DFT results

- silicon (Si), Cr_{i}-Al_{Si} associate, charge +1, spin 2, about Cs symmetry, nucleus: Si with 4 Si at 2.33 to 2.41 Å and 1 Cr at 2.55 Å, 2.55 Å from the atom with the most spin: HSE06 local spin population from Voronoi analysis 0.047 electrons, atomic s spin population ρ_s (PAW sphere) -0.004 electrons, PAW-sphere p spin population of the atom 0.003 electrons, d-orbital spin population in the atom's PAW sphere 0.008 electrons